Computed values

We ran r2SCAN + Landauer transport on Zn at the Σ3 (111)[1-10] symmetric tilt grain boundary (coherent twin) in fcc Ir (substituting for Ir, 1.3 solute atoms per nm²) (remark: this method missed its lab check on pure metals' clean boundaries; may not be converged) and found that its specific resistance added to the clean boundary's is 0.109 fΩ m², its specific resistance is 0.207 fΩ m², its mean electron reflection probability is 28.1 % and its Landauer conductance per area is 1.360 ×10¹⁵ S/m².